harmonic transition-state theory on rev-vdW-DF2 predicts that the reaction Ti(N(CH3)2)* → Ti* + N(CH3)2* on Si-terminated TiSi(210) (axes b < c < a) (remark: this method missed its lab check on barriers) has a log10 of the forward rate constant in s⁻¹ (200 °C) of 1.0, a log10 of the forward rate constant in s⁻¹ (300 °C) of 3.2, a log10 of the forward rate constant in s⁻¹ (400 °C) of 4.7 and a log10 of the backward rate constant in s⁻¹ (300 °C, per site at unit coverages) of 11.4. B2GP-PLYP-D3(BJ)//ωB97X-D3(BJ) gives the gas-phase ion-pair dissociation e⁻ + MoO2I2 → MoOI2⁺ + O⁻ + e⁻ (remark: not checked against measurements) a thermochemical threshold energy at 0 K of 13.32 eV. HSE06 gives a Ge–C defect pair (Ge_Si–C_N) in β-silicon nitride (charge 0, spin 1/2, on the N site with 3 Si at a mean 1.73 Å, about Cs symmetry, nucleus: Si with 3 N at 1.73 Å and 1 C at 1.80 Å, 1.8 Å from the atom with the most spin, mean of 2 alike) a net spin on the atom (in its Voronoi cell) of 0.018 electrons, a net s spin on the atom (in its PAW sphere) of -0.004 electrons, a net p spin on the atom (in its PAW sphere) of -0.005 electrons and a net d spin on the atom (in its PAW sphere) of 0.011 electrons. PBE0-D3(BJ) predicts that the gas-phase reaction ZrCl3(acac) → ZrCl2(acac) + Cl (acac: acetylacetonato) has a Zr-Cl distance to the leaving ligand in the reactant of 2.369 Å, a total Wiberg-Mayer bond order to the leaving ligand of 0.94, a relaxed force constant of the bond that breaks of 206 N/m, a Bader charge on the leaving ligand in the reactant of -0.65 e and an electronic dissociation energy to unrelaxed fragments of 510 kJ/mol. PBEsol predicts that AlN (wurtzite), Zn content 16.7% and Hf content 16.7% of cation sites (stress-free, Al32Zn8Hf8N48 SQS supercell, one configuration) (remark: the same calculation in r2SCAN+rVV10 missed its lab check) has an optical permittivity perpendicular to c of 5.54 and an optical permittivity along c of 5.82. CCSD(T)//ωB97X-D3(BJ) predicts that dissociative electron ionisation of an isolated HCOOH molecule into HCO⁺, neutral OH and 2 outgoing electrons (parent molecule: formic acid) has a thermochemical threshold energy at 0 K of 12.73 eV. optB88-vdW//rev-vdW-DF2 gives MoO(HCl)N adsorbed on Mo/N-terminated β-Mo2N(001) (remark: the same calculation in rev-vdW-DF2 missed its lab check; some starts fell apart, so it may be short-lived) a formation energy (against Mo(s), HCl(g), NH3(g), H2O(g) and H2(g)) of -1.18 eV. RPBE//rev-vdW-DF2 gives *H2O + *I → *HI + *OH on Ni(111) an activation barrier from the separately adsorbed reactants of 1.95 eV.